Computed values

crystal  space group  system  method  remark  workfunction [eV]
TiNbSi4(110) surface  F222, orthorhombic  6.2 Å thick layer  r²SCAN  -  4.2
NbCu2(11-20) surface  P6/mmm, hexagonal  8.5 Å thick layer  r²SCAN  -  4.8
LaPd4In2  I4/mmm  (101) surface, 13.1 Å film  optB86b-vdW  -  4.6
RhNiSi4(11-20) surface  R-3m, rhombohedral  7.8 Å thick layer  r2SCAN+rVV10  -  5.0
CrPd4(110) surface  I4/m, tetragonal  4.3 Å thick layer  MVS  not the ground state  4.6
Ti3Co5Al2(101) surface  P4/mmm, tetragonal  11.4 Å thick layer  GGA-PBEsol  -  3.9
CuZn3Ga(100) surface  Cmcm, orthorhombic  4.3 Å thick layer  r²SCAN  -  4.6
Ti3MoSi4(110) surface  Cmc2_1, orthorhombic  11.7 Å thick layer  GGA-PBEsol  -  4.6
Co2PtNi4(100) surface  Imm2, orthorhombic  5.1 Å thick layer  WC  -  4.4
Au2GaSn2  Cmc21  (010) surface, 13.0 Å film  MGGAC  -  4.5
Sr3Ti2O6  I4/mmm  (101) surface, 7.6 Å film  GGA-PBEsol  -  1.8
AuZn5(10-10) surface  P-62m, hexagonal  8.2 Å thick layer  vdW-DF2  -  4.4